compound, symmetry, case, theory, remark, result, measured
O28 Ru8 Tl7, "R-3m, no. 166", -, DFT-r2SCAN, the magnetic order is undecided, largest site-resolved magnetic moment 1.26 μ_B; magnetic polarization J 0.00 T; absolute value of the spin polarization at EF 6 %; energy change from FM to the most stable non-FM ordering -28 meV per magnetic atom, -
ScZr2VN4, Cmmm, -, DFT-r2SCAN, -, formation energy -1.85 eV per atom, -
As2 Ca2 Cd2 Se2 Yb1, "R-3m, no. 166", -, DFT-HSE06, -, calculated Eg^dir 1.71 eV, -
Ni1 Pt3 Ta2, "Pmm2, no. 25", neutral Ni vacancy, DFT-r2SCAN, -, change in net spin moment caused by a single vacancy 0.00 μ_B, -
Ni20Sn3B6, Fm-3m, -, DFT-r2SCAN, -, formation energy -0.25 eV per atom, -
Cd1 Cu2 Ge1 O4, "I-42m, no. 121", face: (0 0 1), "a learned potential, on slabs that it relaxed and DFT didn't", -, "⟨γ⟩_Wulff (MLIP-relaxed slabs, not DFT-relaxed) 0.64 J m-2; area fraction of the dominant facet family in the Wulff shape (MLIP-relaxed slabs, no DFT relaxation) 37 %; Wulff shape flatness (MLIP-relaxed slabs, no DFT relaxation) 1.27; Wulff shape elongation (MLIP-relaxed slabs, no DFT relaxation) 1; sphericity Ψ of the Wulff construction from slabs optimized with a machine-learned interatomic potential and not with DFT 0.86; proportion of the equilibrium habit covered by {001} faces, based on MLP-relaxed slabs without DFT re-relaxation 30 %", -
NiPd4, I4/m, (310) surface, DFT-r2SCAN, -, work function 4.92 eV, -
SrAl4O6, P-31c, -, DFT-r2SCAN, -, incompressibility 145 GPa, -
wolframite-type iron(II) tungstate, -, -, DFT-HSE06, -, calculated electronic band gap 2.06 eV, -
Ba1 F6 Pb2, "Pnma, no. 62", -, r²SCAN+U, -, formation energy -3.10 eV per atom, -
RaSn2Se5, Pbam, -, r²SCAN+rVV10, -, atomic volume 30.2 Å³ per atom, -
Co2 Fe1 Mn1, "Fm-3m, no. 225", (3 3 1) surface plane, DFT-r2SCAN, -, surface energy σ 2.75 J m-2, -
B5 Ga18 Gd1 N24, "P1, no. 1", -, DFT-r2SCAN, -, formation energy -0.67 eV per atom, -
MgRhGa2, P21/c, -, DFT-r2SCAN, -, formation energy -0.57 eV per atom, -
Sc2ZrRu2Ag2, I4/mmm, "(001) surface, slab: large", "BEEF-vdW, on RPBE's structures", -, BEEF-vdW hydrogen adsorption energy E_ads 0.17 eV; CO adsorption energy (BEEF-vdW) -0.05 eV; BEEF-vdW adsorption energy difference E_ads(H) − E_ads(CO) 0.22 eV, -
Be4Zn2As2Te3, I-4m2, (101) surface, DFT-r2SCAN, -, surface energy σ 0.47 J m-2, -
B2 Ca1 O6 Sr2, "C2/m, no. 12", -, DFT-HSE06, -, net spin moment 0.00 μB per atom, -
Al1 As1 O10 Y4, "Cc, no. 9", -, DFT-r2SCAN, -, shear modulus G 53 GPa; modulus of elasticity 131 GPa, -
Pd7Au, Fm-3m, -, DFT-r2SCAN, -, crystal density 12.79 g/cm^3; energy relative to competing phases 5 meV atom⁻¹; crystal binding energy relative to isolated atoms 4.03 eV per atom; electronic DOS g(EF) 1.21 per eV per atom, -
Hf2Bi, P63/mmc, (10-10) surface, DFT-PBEsol, -, surface energy σ 1.24 J m-2, -
Li2CO3·H2O, "C2/c, no. 15", -, HSE06+D3, -, formation energy -1.69 eV per atom, -
LiCrSiO4, Imma, -, r²SCAN+U, -, atomic volume 8.9 Å³ per atom, -
ZnS, Pa-3, -, r²SCAN+rVV10, -, crystal density 4.52 g/cm^3; energy relative to competing phases 138 meV atom⁻¹; crystal binding energy relative to isolated atoms 3.22 eV per atom, "ZnS (phase not stated): density 3980 kg/m³ (298 K), cohesive energy 3.18 eV per atom (bulk 3D crystal)"
Na1 O1 Rb1, "P4/nmm, no. 129", -, DFT-r2SCAN, -, net spin moment 0.00 μB per atom, -